Calculated properties

1. monoclinic In$_5$GaAs$_2$Sb$_4$ [C2, monoclinic]: PET-MAD-S 1.6+D3(BJ) (machine-learned potential) Debye temperature derived from elastic moduli 213.1 K
2. Y2Si2O7 [P21/m]: PBEsol computed max. energy gap near E$_F$ 5.212 eV, computed energy of the lowest unoccupied state relative to the highest occupied state 5.212 eV
3. phi-Mn$_3$Al$_{10}$, Co replacing Al (12-fold site), 1 in 20: vdW-DF2 (remark: doubtful: it includes the strain energy of another functional's geometry) substitution energy 0.1 eV
4. cubic HfFePtAl [F-43m, cubic], (110) facet, 4.4 Å film: HSE06 D(E) averaged from about 0.2 eV below to about 0.2 eV above E$_F$ 0.372 states/eV per atom, maximum local spin moment 2.804 Bohr magnetons